Calculated properties

Calculations on hexagonal LaZn3N3 (space group P63/m) with HSE06 yield a magnetic moment of 0.0 μB per atom.
Calculations on monoclinic LiBeBO3 (space group Cc) with r2SCAN yield a mass density of 2.60 g/cc, a ΔE vs. competing phases of 56 meV atom⁻¹ and an atomization energy per atom of 5.99 eV per atom.
Calculations on SrMn2Sb2 (space group P-3m1) with r2SCAN+rVV10 yield an average volume per atom of 28 Å³/atom.
With r2SCAN, we obtain for orthorhombic LiRhTl2 (space group Cmcm) a mass density of 10.77 g/cc, a ΔE vs. competing phases of 64 meV atom⁻¹, an atomization energy per atom of 2.89 eV per atom and an electronic DOS g(E_F) of 0.43 per eV per atom.
With r2SCAN, we obtain for orthorhombic LuIrSe3 (space group Pnma) a magnetic moment of 0.0 μB per atom.
Calculations on tetragonal LaGaN2 (space group I-42d) with HSEsol yield a theoretical E_g^dir of 3.17 eV and a mass density of 6.98 g/cc.
Calculations on double perovskite Sr2CrTaO6 with r2SCAN yield an average volume per atom of 12 Å³/atom.
Calculations on orthorhombic Nb7B4C4 (space group Immm) with PBE yield an E_form of -0.7 eV per atom.
Calculations on monoclinic chromium(III) chloride with PBEsol+DMFT at 600 K yield a magnetic-ion share of the DOS at whichever edge of that gap has the smaller share of 69 %.
With r2SCAN+D4, we obtain for monoclinic P6S3 (space group C2/c) a mass density of 2.06 g/cc and a ΔE vs. competing phases of 273 meV atom⁻¹.
With r2SCAN+U, we obtain for triclinic Na2NiAlO4 (space group P-1) an E_form of -2.1 eV per atom.
Calculations on orthorhombic NaAlVF6 (space group Imma) with r2SCAN yield a magnetic moment of 0.0 μB per atom.